Calculated properties

Task: estimate the PBEsol result for the Mg-Au-Ag compound Mg₆AuAg (No. 123).
Answer: heat of formation -0.22 eV per atom

Q: What does PW91 give for ordered Si₀.₃₇₅Ge₀.₆₂₅ (No. 215)?
A: The heat of formation is 0.02 eV per atom.

Q: What does PBE+D3(BJ) give for the tin cadmium oxide Sn₅CdO₆ (No. 99)?
A: The heat of formation is -1.23 eV per atom.

Task: estimate the SevenNet-l3i5 (machine-learned potential) result for MgGeN₂ (No. 187) (remark: doubtful: it includes the strain energy of another functional's geometry).
Answer: heat of formation 0.45 eV per atom

Task: estimate the PBEsol result for ordered InP₀.₅As₀.₅ (No. 6).
Answer: heat of formation -0.20 eV per atom

Task: estimate the PBE+D3(BJ) result for the ruthenium selenide RuSe₂ (No. 164).
Answer: heat of formation -0.16 eV per atom
When RuSe2 (pyrite type, Pa-3) is measured, the formation enthalpy is -161.5 kJ/mol (298 K).

Q: What does SevenNet-l3i5 (machine-learned potential) give for Ir6PbGe (P-6m2)?
A: The heat of formation is 0.27 eV per atom.

Q: What does rev-vdW-DF2 give for the cadmium tin oxide CdSn₃O₄ (No. 99)?
A: The heat of formation is -1.30 eV per atom.

Task: estimate the PET-MAD-S 1.6 (machine-learned potential) result for PtPb₃Se₃Te (No. 123).
Answer: heat of formation -0.28 eV per atom

Q: What does r2SCAN+rVV10 give for Sn₂CGe (No. 187)?
A: The heat of formation is 1.23 eV per atom.

Q: What does PET-OMat-S (machine-learned potential) give for the gallium aluminum phosphide Ga₂AlP₃ (No. 146)?
A: The heat of formation is -0.48 eV per atom.

Q: What does PBE give for Ge₅HfN₈ (No. 82) (remark: doubtful)?
A: The heat of formation is -0.13 eV per atom.

Task: estimate the r2SCAN result for ZnSnPSb (No. 25).
Answer: heat of formation -0.12 eV per atom

Q: What does PBEsol give for the strontium zirconium lead oxide Sr₂ZrPbO₆ (No. 87)?
A: The heat of formation is -2.56 eV per atom.

Task: estimate the MACE-MPA-0 (machine-learned potential) result for the vanadium molybdenum arsenide VMoAs₂ (No. 187).
Answer: heat of formation -0.16 eV per atom

Task: estimate the PBE+D3(BJ) result for Ta2Re2S5Se3 (Pm).
Answer: heat of formation -0.87 eV per atom

Q: What does PBEsol give for the sodium niobium sulfide NaNbS₃ (No. 161)?
A: The heat of formation is -0.92 eV per atom.

Task: estimate the optB88-vdW result for ordered HfS₁.₂Se₀.₄Te₀.₄ (No. 8) (remark: doubtful: it includes the strain energy of another functional's geometry).
Answer: heat of formation -1.57 eV per atom

Q: What does PBE+D3(BJ) give for ordered W₀.₅Mo₀.₅S₁.₇₅Te₀.₂₅ (No. 156)?
A: The heat of formation is -0.86 eV per atom.

Task: estimate the LAK result for the Y-Sc-Nb compound Y₂ScNb (No. 25) (remark: doubtful: it includes the strain energy of another functional's geometry).
Answer: heat of formation 0.37 eV per atom

Task: estimate the revTPSS result for AlBNP (No. 156) (remark: doubtful: it includes the strain energy of another functional's geometry).
Answer: heat of formation -0.33 eV per atom

Q: What does PBEsol give for ordered Zr₀.₅Ti₀.₅N (No. 123) (remark: doubtful: it includes the strain energy of another functional's geometry)?
A: The heat of formation is -1.88 eV per atom.

Q: What does r2SCAN give for the tantalum vanadium nitride TaVN₂ (No. 8)?
A: The heat of formation is -0.92 eV per atom.

Task: estimate the rSCAN result for cubic SiP₂.
Answer: heat of formation -0.14 eV per atom

Task: estimate the LDA result for Al₄N₃Sb (No. 156) (remark: doubtful: it includes the strain energy of another functional's geometry).
Answer: heat of formation -0.85 eV per atom

Task: estimate the rev-vdW-DF2 result for WTiS₃Te (No. 156).
Answer: heat of formation -0.92 eV per atom

Q: What does SCAN give for BaSrMn2O6 (P-6m2) (spins ferromagnetic) (remark: doubtful: it includes the strain energy of another functional's geometry)?
A: The heat of formation is -2.66 eV per atom.

Task: estimate the LDA result for ordered Cd₀.₂₅Zn₀.₇₅Te (No. 115) (remark: doubtful: it includes the strain energy of another functional's geometry).
Answer: heat of formation -0.37 eV per atom

Q: What does PET-OMat-S (machine-learned potential) give for Mg2GeSiN4 (Pc)?
A: The heat of formation is -0.93 eV per atom.

Q: What does PET-OMat-S (machine-learned potential) give for Eu2CrMnBi4 (Imm2)?
A: The heat of formation is -0.25 eV per atom.

Task: estimate the PBEsol+D3(BJ) result for In₄B₃P₇ (No. 8) (remark: doubtful: it includes the strain energy of another functional's geometry).
Answer: heat of formation -0.01 eV per atom

Task: estimate the PBEsol result for the tantalum tungsten chromium phosphide Ta₂WCrP₄ (No. 156).
Answer: heat of formation -0.75 eV per atom